With DFT-r2SCAN, we obtain for TiPd5Sb [P4/mmm] a reflectance (450 nm) of 60 %, a reflectance (550 nm) of 65 %, a reflectance (633 nm) of 66 % and a reflectance (650 nm) of 66 %.
Calculations on BaMgPt2Ga [I-4m2] with DFT-r2SCAN yield a reflectance (450 nm) of 43 %, a reflectance (550 nm) of 52 %, a reflectance (633 nm) of 59 % and a reflectance (650 nm) of 59 %.
Calculations on Pd4Pt2Ag [R-3m] with DFT-r2SCAN yield a reflectance (450 nm) of 66 %, a reflectance (550 nm) of 68 %, a reflectance (633 nm) of 73 % and a reflectance (650 nm) of 73 %.
With DFT-r2SCAN, we obtain for ScNbP [Pnma] a reflectance (450 nm) of 46 %, a reflectance (550 nm) of 50 %, a reflectance (633 nm) of 53 % and a reflectance (650 nm) of 53 %.
Calculations on BaZnBiF [P4/nmm] with r2SCAN+rVV10 yield a reflectance (450 nm) of 47 %, a reflectance (550 nm) of 43 %, a reflectance (633 nm) of 38 % and a reflectance (650 nm) of 37 %.
Calculations on Y2Zn3Ga4Al [P-4m2] with DFT-r2SCAN yield a reflectance (450 nm) of 56 %, a reflectance (550 nm) of 60 %, a reflectance (633 nm) of 56 % and a reflectance (650 nm) of 56 %.
Calculations on Nb2PdSe4S2 [C2/m] with r2SCAN+rVV10 yield a reflectance (450 nm) of 39 %, a reflectance (550 nm) of 37 %, a reflectance (633 nm) of 36 % and a reflectance (650 nm) of 36 %.
With DFT-r2SCAN, we obtain for Ag2Au5Al [Pbam] a reflectance (450 nm) of 60 %, a reflectance (550 nm) of 72 %, a reflectance (633 nm) of 77 % and a reflectance (650 nm) of 78 %.
Calculations on Pd5AgSb [P4/mmm] with DFT-r2SCAN yield a reflectance (450 nm) of 56 %, a reflectance (550 nm) of 56 %, a reflectance (633 nm) of 59 % and a reflectance (650 nm) of 60 %.
Calculations on YRh4In3 [P4/mmm] with DFT-r2SCAN yield a reflectance (450 nm) of 49 %, a reflectance (550 nm) of 50 %, a reflectance (633 nm) of 54 % and a reflectance (650 nm) of 55 %.
Calculations on ScSi [Pnma] with DFT-r2SCAN yield a reflectance (450 nm) of 42 %, a reflectance (550 nm) of 43 %, a reflectance (633 nm) of 45 % and a reflectance (650 nm) of 45 %.
With DFT-r2SCAN, we obtain for CaScMg2 [P4/mmm] a reflectance (450 nm) of 54 %, a reflectance (550 nm) of 53 %, a reflectance (633 nm) of 50 % and a reflectance (650 nm) of 50 %.
Calculations on Ac3AgHg2 [Cmmm] with DFT-r2SCAN yield a reflectance (450 nm) of 65 %, a reflectance (550 nm) of 63 %, a reflectance (633 nm) of 62 % and a reflectance (650 nm) of 62 %.
Calculations on ZrPd8Zn2 [C2/m] with DFT-r2SCAN yield a reflectance (450 nm) of 57 %, a reflectance (550 nm) of 58 %, a reflectance (633 nm) of 59 % and a reflectance (650 nm) of 59 %.
With DFT-r2SCAN, we obtain for La2MgIrO6 [R-3] a reflectance (450 nm) of 19 %, a reflectance (550 nm) of 19 %, a reflectance (633 nm) of 17 % and a reflectance (650 nm) of 16 %.
Calculations on Zr2N [P-3m1] with DFT-r2SCAN yield a reflectance (450 nm) of 44 %, a reflectance (550 nm) of 47 %, a reflectance (633 nm) of 51 % and a reflectance (650 nm) of 50 %.
Calculations on Y2NiPdAl4 [Amm2] with DFT-r2SCAN yield a reflectance (450 nm) of 51 %, a reflectance (550 nm) of 53 %, a reflectance (633 nm) of 57 % and a reflectance (650 nm) of 58 %.
With DFT-r2SCAN, we obtain for Pd8In2P [P4/mmm] a reflectance (450 nm) of 57 %, a reflectance (550 nm) of 64 %, a reflectance (633 nm) of 66 % and a reflectance (650 nm) of 67 %.
Calculations on C15 TaCo2 [Fd-3m] with DFT-r2SCAN yield a reflectance (450 nm) of 57 %, a reflectance (550 nm) of 60 %, a reflectance (633 nm) of 61 % and a reflectance (650 nm) of 61 %.
With DFT-r2SCAN, we obtain for Ca5Pt4Ag [P4/mmm] a reflectance (450 nm) of 61 %, a reflectance (550 nm) of 72 %, a reflectance (633 nm) of 75 % and a reflectance (650 nm) of 75 %.
With DFT-r2SCAN, we obtain for Nb14RhPt [Cmmm] a reflectance (450 nm) of 56 %, a reflectance (550 nm) of 65 %, a reflectance (633 nm) of 67 % and a reflectance (650 nm) of 68 %.
With DFT-r2SCAN, we obtain for La2Cd3Sn3 [Pmmm] a reflectance (450 nm) of 62 %, a reflectance (550 nm) of 67 %, a reflectance (633 nm) of 71 % and a reflectance (650 nm) of 71 %.
With DFT-r2SCAN, we obtain for Pt7Al3 [C2/m] a reflectance (450 nm) of 56 %, a reflectance (550 nm) of 56 %, a reflectance (633 nm) of 56 % and a reflectance (650 nm) of 56 %.
With DFT-r2SCAN, we obtain for ordered BaIn1.5Ga0.5 [Cm] a reflectance (450 nm) of 63 %, a reflectance (550 nm) of 60 %, a reflectance (633 nm) of 59 % and a reflectance (650 nm) of 58 %.